* substitutional As on Si sites at the (113) twin boundary of C54-TiSi2, boundary solute density of one atom per 0.72 nm², a, b and c assigned from shortest to longest axis: GGA-PBEsol (remark: not checked against measurements; the fracture surfaces are metastable) Rice-Wang change in the work of separation per solute atom (negative if embrittling) (solute at its most stable site on either fracture surface) -0.97 eV
* OSG network (SiCOH) of composition Si32C16O48H32 whose bridging units are 25% CH2, one He atom, at one supercell's bottleneck, with a closest He–H contact of 2.03 Å and its centre 1.88 Å from the nearest atom of the empty host: r2SCAN+rVV10 (remark: not checked against measurements; the glass is a bond-switching model) barrier to permeation (highest point of the easiest path through the glass, relative to the free gas) 0.07 eV, barrier to diffusion (highest point of the easiest path through the glass, relative to the lowest site) 0.10 eV, zero-point correction to the barrier to permeation 0.03 eV
* reaction iPr-dad* → 2 CH3CH(CH3)NCH* on Al/Co-terminated CoAl(110), iPr-dad: 1,4-diisopropyl-1,4-diazabutadiene: r2SCAN+rVV10//rev-vdW-DF2 (remark: not checked against measurements; the slab's lower magnetic state isn't used) reaction energy (each species adsorbed separately) -0.73 eV
* rhombohedral BaTiO3 [R3m], F on O's site: HSE distance from the F atom to its nearest neighbour, Ti (charge +1) 2.19 Å, displacement of the F atom from the lattice site (charge +1) 0.05 Å, distance from the F atom to its nearest neighbour, Ti (charge 0) 2.14 Å, displacement of the F atom from the lattice site (charge 0) 0.01 Å
* Cl at an asymmetric GB (misorientation angle 70°, planes (10 -6 -4 1)/(8 -6 -2 -9)) in Ru (hcp), lowest-energy configuration from the search, coverage 1.99 nm⁻²: PBEsol + Landauer transport (remark: the same calculation in r2SCAN missed its lab check on pure metals' clean boundaries; the solute changed the boundary's structure) specific resistance added to the clean boundary's 0.14 fΩ m², specific resistance 0.903 fΩ m², mean electron reflection probability (incident from the (10 -6 -4 1) grain) 56.0 %, mean electron reflection probability (incident from the (8 -6 -2 -9) grain) 61.3 %, Landauer conductance per area 0.6496 ×10¹⁵ S/m²
* reaction RuF(OH)(g) + e⁻ → Ru(OH)⁻(g) + F(g): B2GP-PLYP-D3(BJ)//ωB97X-D3(BJ) (remark: not checked against measurements; a ground state's spin is unsure) thermochemical threshold energy at 0 K 4.14 eV
* gaseous SnHBr2, name: dibromohydridotin: ωB97X-D3(BJ) Hirshfeld charge on the Sn atom 0.39 e, Hirshfeld charge on the H atom -0.05 e, Hirshfeld charge on each Br atom -0.17 e, Hirshfeld spin population on the Sn atom 0.63, Hirshfeld spin population on the H atom 0.13, Hirshfeld spin population on each Br atom 0.12
* an O vacancy near the interface of monoclinic HfO2(001) on amorphous SiO2, 2.2 Å into the amorphous SiO2 from interface 1, total charge 0, reaction: Si-Si + H2O → Si-OH + H-Si: HSE (remark: one path at one site in one model; an end point may not be fully relaxed; not checked against measurements) reaction energy (final less initial state) -0.95 eV
* MoSi2 [I4/mmm], freestanding 0.59 nm thick membrane with (101) surface orientation, made, atomic layers: 6, termination: Si on Mo (both surfaces), as-cut outer layer spacing: 0.99 Å, adsorbate: O (ordered, top surface), coverage: 7.4 atoms/nm²: r²SCAN (remark: not checked against measurements) adsorption energy per O atom (against ½ O2, negative if bound, without zero-point energy) -3.26 eV
* Sn-doped β-Ga2O3 (C2/m, 8.33% of Ga sites substituted, 3.2×10²¹ cm⁻³), ordered array of neutral impurities, 6 nearest-neighbor O, pure host's r2SCAN lattice, local symmetry Cs, spin-orbit coupling neglected: TASK on r2SCAN geometries (remark: the same calculation in HSE06 missed its lab check) optical effective mass of the electrons 0.622 m_e, unscreened plasma energy 2.65 eV
* Ta2Se3 [P21/m], r2SCAN-relaxed structure, b < a < c: r2SCAN + Boltzmann transport with a constant mean free path (remark: this method missed its lab check; the bands' parts of the mean Hall coefficient nearly cancel, so unequal scattering could change even its sign; so anisotropic that a polycrystal's value can lie far from the mean) apparent carrier density from the size of the mean Hall coefficient at 295 K 1.72 ×10²² cm⁻³, Hall mobility at 295 K per nm of mean free path 0.954 cm²/(V s)
* cubic diamond (C), point defect Au_{C}, defect conc. 1E20/cm3, q = -1, 2 unpaired e⁻, excl. free-carrier scattering: r2SCAN + T-matrix and Boltzmann transport (remark: this method missed its lab check on dopants that give free carriers; leaves out scattering by the defect's spin or reorientation; rough, as its spin state depends on the k-points) mean phonon-defect scattering rate (4 THz) 110 ns⁻¹, mean phonon-defect scattering rate (6 THz) 100 ns⁻¹, mean phonon-defect scattering rate (8 THz) 79 ns⁻¹, mean phonon-defect scattering rate (12 THz) 210 ns⁻¹, mean phonon-defect scattering rate (16 THz) 170 ns⁻¹, mean phonon-defect scattering rate (24 THz) 130 ns⁻¹